Computed values

melt-quenched amorphous Al2O3–B2O3–Y2O3 (56 mol% Al2O3, 22 mol% B2O3, 22 mol% Y2O3) | r2SCAN+rVV10 (remark: a learned potential made the glass) | density 3.548 g/cm3 | modulus of elasticity 116.317 GPa | mean coordination of the cations 4.692 | mean bond distance 1.907 angstrom | formation energy relative to the pure elements -3.236 eV/atom
melt-quenched amorphous HfO2–La2O3–Ta2O5–SrO (52.6 mol% HfO2, 16.4 mol% La2O3, 15.1 mol% Ta2O5, 15.8 mol% SrO) | r2SCAN+rVV10 (remark: a learned potential made the glass) | clamped-ion relative permittivity 4.11 | static relative permittivity 20.5